Computed values

crystal  method  nearest surface Si distance from adsorbate C [Å]  C-C bond length of the adsorbed species [Å]
CH3CH2CH2C adsorbed on Ni/Si-terminated NiSi(111)  rev-vdW-DF2  1.99  1.53